DFT results

tetragonal Rh3Te [I4/mmm] was studied in GGA-PBEsol (remark: the magnetic order is undecided), where its maximum local magnetic moment equals 0.13 Bohr magnetons, its magnetisation μ0M equals 0.03 T, its absolute value of the spin polarization at EF equals 15 % and its min(E_non-FM) − EFM equals 1 meV per magnetic atom.

orthorhombic In3LuBa2O8 [Pmc21] was studied in r²SCAN, where its ε∞ (r2SCAN) equals 4.35.

Within RPBE, the (100) surface of CoNiBe2 [Fm-3m] is found to have a Cl adsorption energy (RPBE) of -1.56 eV, a RPBE Ead(OH) of -1.03 eV and a difference in adsorption energy (Cl minus OH) calculated with the RPBE functional of -0.53 eV.

Within r2SCAN+rVV10, beta-VAgO3 [Cm] is found to have a mass density of 5.62 g/cc, a decomposition energy (negative if stable) of -14 meV/atom and a cohesive energy (E_coh) of 5.21 eV per atom. Experiment gives VAgO3 (orthorhombic) a density of 5200 kg/m³.

Within r²SCAN, orthorhombic Pd2NiAs2 [Ibam] (spin-paired calculation) is found to have an E_f of -0.4 eV per atom.

cubic Ag3PO4 was studied in r²SCAN, where its ε∞ (r2SCAN) equals 4.10.

orthorhombic AlTlSiS4 [I222] was studied in HSE, where its average volume per atom equals 27 Å³/atom.

Within the learned potential PET-MAD, at its own relaxed structure and not DFT's, ZrCu5Sb [P4/nmm] is found to have a volume after relaxation with a machine learning potential of 14.71 Å³/atom, a MLFF-predicted E_form after MLFF relaxation of -0.176 eV per atom and a MLIP energy above competing phases (MLIP-relaxed structures) of 58 meV/atom.

Within HSE06, with the vacuum from r2SCAN+rVV10, the (10-1) surface of Ba2ZnAsN [P21/m] is found to have an IP (HSE06) of 2.25 eV and an E_vac − EC (HSE06) of 0.92 eV.

trigonal ThBa2N2(10-12) surface [P-3m1] was studied in r2SCAN+rVV10, where its surface energy per unit area equals 0.6 J/m2.

orthorhombic AlCuTe2 [Pmc21] was studied in r2SCAN+D4, where its mass density equals 5.31 g/cc and its decomposition energy (negative if stable) equals 11 meV/atom. Experiment gives AlCuTe2 (chalcopyrite, I-42d) a density of 5.5 g/cm³.

Within our DFT code (LDA), Sb impurity in Ag at 310 °C and +0.6 GPa (remark: positive pressure is hydrostatic tension) is found to have a binding energy between a solute atom and a vacancy of 0.386 eV, an activation barrier for impurity exchange with a neighbouring vacancy of 0.534 eV, a relaxation volume per solute atom of 7.70 Å3 and a log10 of the impurity diffusion coefficient in cm² s⁻¹ of -15.37.

orthorhombic Tl5La3 [Cmcm] was studied in r²SCAN, where its magnetic moment equals 0.0 μB/atom.

Na3VO4 [P-43n] was studied in r²SCAN, where its mass density equals 2.77 g/cc and its cohesive energy (E_coh) equals 4.70 eV per atom. As measured, Na3VO4 (cubic) has a density of 2.722 g/cm³.

SnSe grown in a hydrogen ambient (10^0 bar, 300 °C, anion share 1) with Ag at a doping level of 10^15.6 cm⁻³ and given a post-growth anneal at 250 °C was studied in VASP (PBEsol with hybrid band edges) (remark: an upper limit), where its compensating charge density (log10 of the value in cm⁻³) equals 12.

Si doped with 4×10¹⁴ cm⁻³ Ga under +0.45% strain was studied in effective-mass theory with HSE06 parameters and dopant level, where its E_bind equals 44.1 meV.

cubic AlBe4Ni [F-43m] was studied in BEEF-vdW, where its E_f equals -0.3 eV per atom.

Within VASP (PBEsol), SnS grown in a hydrogen ambient (10^−2.5 bar, 295 °C, anion share 1) with Na at a doping level of 10^17.6 cm⁻³ and given a post-growth anneal at 275 °C (remark: hydrogen from H2 or its compound with the anion, whichever gives it the lower chemical potential; an upper limit) is found to have a compensating charge density (log10 of the value in cm⁻³) of 12.

Within GGA-PBE, orthorhombic In9Lu6Cs2 [Cmmm] is found to have an E_f of -0.2 eV per atom.

tetragonal ZrNF [P4/nmm] was studied in r2SCAN+rVV10, where its average volume per atom equals 13 Å³/atom.

triclinic ordered Ga1.125Al0.875O3 [P1] was studied in r²SCAN, where its ionisation energy of a hydrogen-like donor equals 31.97 meV, its donor Bohr radius equals 16.4 angstrom and its ε_static (point-charge screening) equals 13.6.

Within r²SCAN, orthorhombic InAcO3 [Pnma] is found to have an E_f of -2.8 eV per atom.

monoclinic K3BN2 [P21/c] was studied in the study of doping limits (r2SCAN, against HSE06's band edges), where its EC − EF at the n-type doping limit equals 0.57 eV.

Within r²SCAN, the (100) surface of ZrIr3Pt2Al2 [P4/mmm] is found to have a surface energy per unit area of 2.5 J/m2.

NbRuBi [I4mm] was studied in r2SCAN+rVV10, where its average volume per atom equals 21 Å³/atom.

Within r2SCAN+rVV10, trigonal ErNa3Cl6 [P-31c] is found to have an E_f of -2.4 eV per atom.

The (101) surface of ZrMoRu2P2 [P21/m] was studied in PET-MAD, on structures that it relaxed and DFT didn't (remark: on (101), nearest to Ru and Zr), where its energy barrier for dissociating gaseous N2 on the surface from a machine learning force field (MLFF), with structures optimised by the same model equals 0.56 eV, its dissociation barrier of adsorbed N2 (MLIP, on MLIP-relaxed structures) equals 1.84 eV, its ETS for N2 dissociation (relaxed and evaluated with an ML potential) equals 0.56 eV and its E_ads(dissociated N2, adjacent fragments, MLIP//MLIP) equals -0.83 eV.

Br|Ge1Si1|H at +0.5% strain with 15×10¹² electrons per cm² was studied in our DFT code (LDA, rigid bands), where its Stark shift ΔEg equals 37 meV.

Li2PtAl [F-43m] was studied in r2SCAN+rVV10, where its magnetic moment equals 0.0 μB/atom.

Within the learned potential PET-MAD, at its own relaxed structure and not DFT's, hexagonal Al2Cu3Sr [P6/mmm] is found to have a volume after relaxation with a machine learning potential of 16.99 Å³/atom, a MLFF-predicted E_form after MLFF relaxation of -0.228 eV per atom and a MLIP energy above competing phases (MLIP-relaxed structures) of 64 meV/atom.

Ga2Te2Se [Imm2] was studied in HSE06+D3, where its average volume per atom equals 28 Å³/atom.

Within HSE, cubic TaCs3S4 [I-43m] is found to have a calculated smallest direct gap of 3.68 eV.